{"formula": "MgCu2P2", "sg": "P-3m1, trigonal", "xc": "r²SCAN", "remark": "metallic, and in good metals electrons carry most of the heat", "B/G ratio": 3.26, "longitudinal sound velocity [km s⁻¹]": 5.42, "transverse wave speed cT [km s⁻¹]": 2.53, "mean sound velocity vm [km s⁻¹]": 2.85, "Debye temperature [K]": 339, "glass limit of κ_lat [W/m-K]": 0.93}